{"formula": "ZnSc2Ga2O7", "sg": "R3m", "xc": "DFT-r2SCAN", "E_form [eV per atom]": -2.74}
{"formula": "Hf2ON2", "sg": "Iba2", "xc": "DFT-r2SCAN", "E_form [eV per atom]": -2.48}
{"formula": "CsThAu4", "sg": "R3m", "case": "(0001) surface", "xc": "DFT-r2SCAN", "surface energy per unit area [J/m²]": 0.24}
{"formula": "Y2AsI2", "sg": "R-3m", "xc": "optB86b-vdW", "ρ [g/cc]": 5.42, "ΔE vs. competing phases [meV/atom]": -103, "density of states at the Fermi energy [per eV per atom]": 0.29}